When MgCp2 adsorbed on Si(100)-(2×1), with one NH2 and one H on each dimer, and every NH2 on the same side of the row (coverage 0.85 per nm², intact) is calculated with rev-vdW-DF2//r2SCAN+rVV10 (remark: not checked against measurements; partly dissociated, with a bond stretched by over 18%), the adsorption energy (negative if bound) is -0.89 eV.

When C at the Σ11 (332)[1-10] symmetric tilt grain boundary in fcc Cu (one solute atom per 1.20 nm²) is calculated with GGA-PBEsol (remark: the same calculation in r2SCAN missed its lab check), the segregation energy from an interstitial site in bulk Cu (negative if bound) (most stable site) is -0.96 eV.

When gas-phase formation of a rearranged O$_{2}$CH⁺ ion via e⁻ + Cu(O$_{2}$CH)$_{2}$ → Cu(O$_{2}$CH) + O$_{2}$CH⁺ + 2e⁻ is calculated with ωB97M-V//ωB97X-D3(BJ) (remark: not checked against measurements), the thermochemical threshold energy at 0 K is 10.98 eV.

When a surface In atom (bonded to 4 O, and to Cl of the adsorbate; 1.2 Å below the adsorbate-free surface's top heavy atom) beside intact adsorbed ZrCl4 on bare a-InGaZnO$_{4}$ (at a coverage of 0.86/nm²) is calculated with HSE06 ΔSCF on r2SCAN+rVV10 geometries (remark: its lab check passed, but had no case like this; one small patch, and a learned potential made the glass; its calibration, in a metal, may not carry over), the core-level In 3d5/2 binding energy (from the vacuum level of the adsorbate-free surface, calibrated to one measured line) is 450.77 eV.